Computed values

Crystal	Case	Theory	Remark	Fermi level above the 4H-SiC VBM at which charge states 0 and -1 have equal formation energy [eV]
C vacancy near the SiO2 interface on both polar faces of 4H-SiC (model 3)	1.2 Å into the 4H-SiC from interface 1, the Si face, (0001), of 4H-SiC against SiO2, at a site bonded to 4 Si	DFT (r2SCAN)	one site in one model; the same calculation in HSE06 missed its lab check	2.32